{"compound": "Al1 As3 In3 N1", "space_group": "R3m", "method": "HSE06 hybrid DFT", "density of states N(E) averaged over approximately EF ± 0.2 eV [states/eV per atom]": 0.052}
{"compound": "Pb5 S2 Te4 Zn1", "space_group": "Cm", "method": "r2SCAN meta-GGA", "volume per atom [Å^3/atom]": 33.7}
{"compound": "Ag8 In1", "space_group": "I4/mmm", "method": "r2SCAN meta-GGA", "calculated bandgap energy [eV]": 0.00}
{"compound": "Au3 Fe1 Ti4", "space_group": "P4/mmm", "method": "r2SCAN meta-GGA", "crystal density [g/cc]": 11.03, "average distance from each atom to its closest neighbor [Å]": 2.738, "length of lattice vector a [Å]": 2.909, "unit cell dimension c [Å]": 14.91, "mean bond length between the Fe site and its 8 nearest neighbours [Å]": 2.540}
{"compound": "C6H4ClNO", "space_group": "P2_1", "system": "-2% (100) biaxial strain", "method": "rev-vdW-DF2", "remark": "doubtful", "hole effective mass mh* harmonically averaged over directions [m_0]": 2.494}
{"compound": "CoAg7", "space_group": "Fm-3m", "method": "DFT (PBEsol)", "remark": "not the ground state", "crystal density [g/cc]": 10.55, "average distance from each atom to its closest neighbor [Å]": 2.829, "length of lattice vector a [Å]": 8.002, "mean bond length between the Ag site and its 12 nearest neighbours [Å]": 2.829}
{"compound": "ordered In0.2Ga0.2Al0.6Sb", "space_group": "R3m", "method": "HSE06 hybrid DFT", "calculated bandgap energy [eV]": 0.94}
{"compound": "Ge1 Mn1 Rh1 Ru1", "space_group": "F-43m", "method": "DFT (PBEsol)", "enthalpy of formation [eV atom⁻¹]": -0.32}
{"compound": "Pt2NiAg3", "space_group": "C2/m", "system": "on the lattice of Pt2NiCu3", "method": "DFT (PBEsol)", "compression modulus [GPa]": 433}
{"compound": "Au3 Co1", "space_group": "Pm-3m", "method": "HSE06 hybrid DFT", "remark": "not the ground state", "density of states N(E) averaged over approximately EF ± 0.2 eV [states/eV per atom]": 0.228, "largest local magnetic moment (spin contribution) [Bohr magnetons]": 2.082}
{"compound": "Ag1 Al1 Ge1 S4", "space_group": "P1", "method": "DFT-LDA", "remark": "doubtful: it includes the strain energy of another functional's geometry", "ΔE vs. I-4 order [meV atom⁻¹]": 84.02}
{"compound": "AlTaO4", "space_group": "P1", "method": "vdW-DF-C09", "calculated bandgap energy [eV]": 2.83}
{"compound": "F2 H4 Mn1 O2", "space_group": "C2/m", "method": "HSE12s", "absorption edge at α = 10 μm⁻¹ [eV]": 9.491, "reflectance R at λ = 589 nm [%]": 3.241, "real refractive index (589 nm)": 1.439, "Im(ñ) at 589 nm": 0.000, "real refractive index (193 nm)": 1.525, "Im(ñ) at 193 nm": 0.011}
{"compound": "Ge2 In2 S7", "space_group": "Fd-3m", "system": "under an applied pressure of 4 GPa", "method": "DFT (PBEsol)", "volume per atom [Å^3/atom]": 19.4}
{"compound": "C1 Si1", "space_group": "P3m1", "system": "[11-20]–[0001] shear strain: +0.75%", "experiment": "unstrained C1 Si1 (α, wurtzite, P63mc): electron mass 0.6 m_e", "method": "GFN1-xTB (tight binding)", "remark": "doubtful", "average electron effective mass [m_0]": 0.60}
{"compound": "Mn2 W7", "space_group": "P-3m1", "method": "SCAN", "calculated bandgap energy [eV]": 0.00}